Simulation summary

Calculations on LiIn3As2S2 (space group #115) with PET-MAD-S 1.6 (machine-learned potential) yield a cell volume per atom of 25.5 Å^3/atom.
Calculations on Nb3Ti2Mo2 (space group #166) with HISS yield a calculated Eg of 0.00 eV.
Calculations on La2STeH2 (space group #164) (+2% uniaxial strain along [1-100]) with PBEsol (remark: doubtful) yield a hole effective mass (harmonic mean over directions) of 0.633 m_e.
With TM, we obtain for Ba3SrFe2O9 (space group #164) a net magnetic moment μ of 0.00 Bohr magnetons per atom.